| Formula | Case | Theory | Remark | Segregation energy ΔE_seg from a bulk Ir substitutional site (negative if bound) [eV] |
|---|---|---|---|---|
| Sn segregated at the Σ5 (310)[001] symmetric tilt grain boundary in fcc Ir | substituting for Ir 0.6 Å from the boundary plane, one solute atom per 0.94 nm² | r2SCAN meta-GGA | this method missed its lab check | -0.75 |